{"compound": "Y2TiO3(O2)2", "space_group": "Immm", "method": "r2SCAN+rVV10", "energy of formation [eV per atom]": -2.82}